Simulation summary

With DFT (PBEsol), we obtain for a Si-on-Al substitution ($\mathrm{Si_{Al}}$) (next to 6 Ni) in Al$_{6}$CuNi$_{2}$Pt (space group P3m1) (1 in 18) a density of states within about 0.4 eV of the Fermi level of 0.212 states/eV per atom.
With r2SCAN meta-GGA, we obtain for a Mo-on-Hf substitution ($\mathrm{Mo_{Hf}}$) in cubic Laves phase Zn$_{2}$Hf (1 in 8) a density of states within about 0.4 eV of the Fermi level of 0.808 states/eV per atom.
Calculations on a Ta-on-Zr substitution ($\mathrm{Ta_{Zr}}$) in dizirconium silicide (space group I4/mcm) (25% Ta) with r2SCAN meta-GGA yield a density of states within about 0.4 eV of the Fermi level of 0.409 states/eV per atom.
Calculations on NbTiSi$_{4}$ (space group C2) with DFT (PBEsol) yield a density of states within about 0.4 eV of the Fermi level of 0.399 states/eV per atom.
With DFT (PBEsol), we obtain for Ti$_{8}$C$_{5}$ (space group R-3m) a density of states within about 0.4 eV of the Fermi level of 0.492 states/eV per atom.
Calculations on a neutral Ga-on-In antisite ($\mathrm{Ga_{In}}$) in GaInNAs (space group R3m) (28-atom cell) with RPBE yield a density of states within about 0.4 eV of the Fermi level of 0.093 states/eV per atom.
Calculations on InZrHf$_{6}$N$_{8}$ (space group Fm-3m) with DFT (PBE) yield a density of states within about 0.4 eV of the Fermi level of 0.296 states/eV per atom.
Calculations on a Hf-on-Ti substitution ($\mathrm{Hf_{Ti}}$) in B27 titanium monosilicide (25% Hf) with SCAN yield a density of states within about 0.4 eV of the Fermi level of 0.340 states/eV per atom.
With DFT (PBEsol), we obtain for Ru substituting for Co in CoP3 (space group Im-3) (1 in 8) (remark: doubtful) a density of states within about 0.4 eV of the Fermi level of 0.100 states/eV per atom.
With r2SCAN+rVV10, we obtain for MoTaN$_{2}$ (space group P-6m2) a density of states within about 0.4 eV of the Fermi level of 0.419 states/eV per atom.
With DFT (PBE), we obtain for NiRu$_{3}$ (space group P-6m2) (under +1% of biaxial strain in the (0001) plane) a density of states within about 0.4 eV of the Fermi level of 1.096 states/eV per atom.
Calculations on ordered GaAs$_{0.5}$Sb$_{0.5}$ (space group P3m1) with r2SCAN meta-GGA yield a density of states within about 0.4 eV of the Fermi level of 0.031 states/eV per atom.
With vdW-DF-C09, we obtain for PbHCl (space group P6$_{3}$/mmc) a density of states within about 0.4 eV of the Fermi level of 0.094 states/eV per atom.
Calculations on a Cl-on-Te substitution ($\mathrm{Cl_{Te}}$) in ordered PtS$_{0.5}$SeTe$_{0.5}$ (space group P3m1) (25% Cl) with r2SCAN+D3(BJ) yield a density of states within about 0.4 eV of the Fermi level of 0.257 states/eV per atom.
With DFT-LDA, we obtain for the neutral N self-interstitial ($\mathrm{N_{i}}$) in rock-salt hafnium mononitride (32-atom cell) a density of states within about 0.4 eV of the Fermi level of 0.277 states/eV per atom.
Calculations on Sn$_{3}$Pt$_{2}$ (space group P6$_{3}$/mmc) with DFT (PBEsol) (remark: doubtful) yield a density of states within about 0.4 eV of the Fermi level of 0.293 states/eV per atom.